Simulation summary

When the C_Si-Te_Si complex in diamond cubic Si in Fd-3m (C3v-symmetric defect, net charge +1) is calculated with RPBE at r2SCAN's lattice, the mean C–Si distance over 3 neighbors of the defect C atom in a 64-site cell with one k-point is 1.925 Å.